DFT results

Crystal; Space group; Case; Theory; Remark; Surface energy per unit area [J m-2]
trigonal Zn2MgN2 (11-20); P-3m1; thickness t = 9.9 Å; r2SCAN+D3(BJ); -; 2.05
Mn3Co7; P4/mmm; (101) surface, 9.6 Å film; PET-OMat-S (machine-learned potential); not the ground state; 2.64
orthorhombic ZrLi2O3 (100); Cmmm; thickness t = 6.3 Å; rigid-ion Morse (force field); -; 1.50
Y5Au4Al; P4/mmm; (110) surface, 10.1 Å film; GGA-PBEsol; -; 1.13
cubic InCuRhNb (110); F-43m; thickness t = 8.9 Å; GGA-PBEsol; -; 1.82
tetragonal TaHf2Si2 (100); P4/mbm; thickness t = 16.9 Å; rMS-RPBEl; doubtful: it includes the strain energy of another functional's geometry; 2.68
monoclinic CuAgO2 (001); P21/c; thickness t = 7.2 Å; HISS+SOC; doubtful: it includes the strain energy of another functional's geometry; 1.67
hexagonal Sn3Rh2IrSc3 (10-10); P-62m; thickness t = 19.2 Å; r2SCAN+SOC; doubtful: it includes the strain energy of another functional's geometry; 1.46
tetragonal TaNa2CsS4 (100); I-42m; thickness t = 3.6 Å; r²SCAN; -; 0.28
tetragonal TiSiO4 (100); P-421m; thickness t = 8.7 Å; HSE; -; 0.76
B20 GaPd (001); -; thickness t = 12.2 Å; N12; doubtful: it includes the strain energy of another functional's geometry; 1.25
CoPtCu4; P-3m1; (10-10) surface, 6.7 Å film; HSE; doubtful: it includes the strain energy of another functional's geometry; 1.56
BaMgAsH; P3m1; (11-20) surface, 6.8 Å film; GGA-PBEsol; -; 0.83
orthorhombic InSc2Mg (110); Pmmm; thickness t = 5.2 Å; SG4; doubtful: it includes the strain energy of another functional's geometry; 1.23
Ni2GaS3; Cc; (010) surface, 16.2 Å film; MACE-MPA-0 (machine-learned potential); -; 0.48
tetragonal Cr4Mo3 (110); I4/mmm; thickness t = 6.3 Å; LDA; doubtful: it includes the strain energy of another functional's geometry; 3.43
orthorhombic NaKC2 (010); Pnma; thickness t = 8.2 Å; PET-OMAD-S (machine-learned potential); -; 0.44
tetragonal LaSb (110); P4/mmm; thickness t = 14.6 Å; GGA-PBEsol; -; 0.76
orthorhombic PdPtMg3 (010); Cmcm; thickness t = 15.9 Å; HSE; doubtful: it includes the strain energy of another functional's geometry; 0.60
orthorhombic V3AsN (110); Cmcm; thickness t = 5.9 Å; GGA-PBEsol; -; 2.15
Zr6AuAg; I4/mmm; (100) surface, 6.7 Å film; EAM (force field); -; 1.32
hexagonal BiAuSr (11-20); P-6m2; thickness t = 11.9 Å; r²SCAN; -; 0.60
tetragonal CuHoAs2 (100); P4/nmm; thickness t = 3.9 Å; MACE-MPA-0 (machine-learned potential); -; 0.86
NbVCo2; P4/mmm; (110) surface, 7.8 Å film; N12; doubtful: it includes the strain energy of another functional's geometry; 2.43
tetragonal Sn2Ir2Ba (100); P4/nmm; thickness t = 4.5 Å; optB88-vdW; doubtful: it includes the strain energy of another functional's geometry; 0.71
trigonal PtCs2F6 (11-20); P-3m1; thickness t = 9.3 Å; LDA; -; 0.48
monoclinic CrV4Ti (010); C2/m; thickness t = 10.4 Å; SCAN+rVV10; doubtful: it includes the strain energy of another functional's geometry; 2.70
Heusler Fe2MnGe (110); -; thickness t = 4.0 Å; LDA; doubtful: it includes the strain energy of another functional's geometry; 2.44
tetragonal CuNi2Ru2 (110); I4/mmm; thickness t = 7.4 Å; LDA (VWN); doubtful: it includes the strain energy of another functional's geometry; 2.97
MgNi2In4; R-3m; (10-11) surface, 11.1 Å film; HSE; doubtful: it includes the strain energy of another functional's geometry; 0.86
RbBa2TaO5; Immm; (100) surface, 8.1 Å film; r²SCAN; -; 0.66
monoclinic Al2La8Ge (100); C2/m; thickness t = 8.8 Å; rMS-RPBEl; doubtful: it includes the strain energy of another functional's geometry; 0.90